[r²SCAN+rVV10] clean MgO(100) surface, surface Mg atom (bonded to 5 O, and to B of the adsorbate; level with the adsorbate-free surface's top heavy atom; one of 2 alike) beside reacted B2H6 (rearranged), adsorbate coverage of 0.71 per nm² (remark: other products may be lower): shortest Mg-O bond distance = 2.01 Å, longest Mg–O bond = 2.23 Å, interatomic distance of the Mg-B bond (substrate to adsorbate) = 2.49 Å